Simulation summary

When a (100)-oriented surface of orthorhombic AlPd₂ [No. 62] (terminated by Pd over Pd) is calculated with DFT (r2SCAN), the tensile surface stress averaged over directions is 0.8 N/m.
We ran DFT (r2SCAN) on a (201)-oriented surface of tetragonal dimagnesium cobalt pentahydride (terminated by 2 H (out of CoH₄) over half a plane of Mg, CoH₂ (out of CoH₄) and Mg₂H₂) and found that its tensile surface stress averaged over directions is 0.5 N/m.
We ran DFT (r2SCAN) on a (101)-oriented surface of tetragonal SnLa₃O₂ [No. 139] (terminated by half a plane of Sn over La) and found that its tensile surface stress averaged over directions is 1.7 N/m.
When a (100)-oriented surface of tetragonal HfGeS [No. 129] (terminated by half a plane of HfGeS over HfGeS) is calculated with DFT (r2SCAN), the tensile surface stress averaged over directions is 1.5 N/m.
We ran DFT (r2SCAN) on a (010)-oriented surface of orthorhombic PtBi₃O₇ [No. 20] (terminated by half a plane of O over 2 Bi, half a plane of O and 4 O) and found that its tensile surface stress averaged over directions is 1.2 N/m.
We ran r2SCAN+rVV10 on the (001) surface of LiBH4·H2O [P21/c] (ending in O over H) and found that its tensile surface stress averaged over directions is -0.1 N/m.
When the (100) surface of RuSn2 [I4/mcm] (ending in Sn over Ru) is calculated with DFT (r2SCAN), the tensile surface stress averaged over directions is 0.1 N/m.
We ran r2SCAN+rVV10 on a (103)-oriented surface of tetragonal BiMnBaF [No. 129] (terminated by Ba over MnBiF) and found that its tensile surface stress averaged over directions is 0.0 N/m.
When a (110)-oriented surface of NaCl-type mercury(II) selenide (terminated by HgSe over HgSe) is calculated with DFT (r2SCAN), the tensile surface stress averaged over directions is 0.6 N/m.
We ran DFT (r2SCAN) on a (111)-oriented surface of B2 strontium monosulfide (terminated by half a plane of Sr over S) and found that its tensile surface stress averaged over directions is 0.6 N/m.
When a (110)-oriented surface of tetragonal RhBa₂N₂ [No. 139] (terminated by RhBa2N2 over RhBa2N2) is calculated with DFT (r2SCAN), the tensile surface stress averaged over directions is 1.1 N/m.
We ran DFT (r2SCAN) on a (101)-oriented surface of orthorhombic distrontium germanide [No. 62] (terminated by SrGe over Sr) and found that its tensile surface stress averaged over directions is 0.1 N/m.